Simulation summary

compound  symmetry  system  theory  volume [Å³ per atom]
Sr2SeI2  P-3m1, No. 164  -  PBEsol+D3(BJ)  35.7
C3BrN  P21/m, No. 11  at 8 gigapascals  PET-MAD-S 1.6+D3(BJ) (machine-learned potential)  13.5